Calculated properties

At the LAK level, MoHfSiN [R3m] shows a density of states within about 0.2 eV of the Fermi level of 0.674 states/eV per atom and a mean Fermi velocity of 3.242 10⁵ m/s.
According to PBEsol, InAlAsSb [P4̄m2] has a lowest optical phonon at the zone centre (negative if imaginary) of 39.63 cm⁻¹.
According to EAM (force field), PtAgCu4 [Pm] (-0.5% biaxial strain in the (001) plane) has an energy relative to the unstrained cell of 0.423 meV/atom and a mean in-plane stress, positive in tension of -1.037 GPa.
At the GW (G0W0 from PBE) level, zincblende gallium nitride (under 3 GPa) shows a calculated smallest direct gap of 2.589 eV. Measurements on GaN (zincblende, F-43m) at ambient pressure find a band gap of 3.3 eV (0 K).